First-principles data

Within BEEF-vdW, a neutral missing Co atom (next to 4 B, 4 Co and 7 Fe) in Fe5Co3B4 [Cm] (supercell size: 36 atoms) is found to have a density of states within about 0.4 eV of the Fermi level of 0.763 states/eV per atom, a spin polarisation near the Fermi level of -31.31 %, a net spin moment of the cell of 38.71 μB and a largest spin moment on one atom of 2.407 μB.
Within HSEsol, Sr2Sn [Pnma] is found to have a calculated smallest direct gap of 0.577 eV.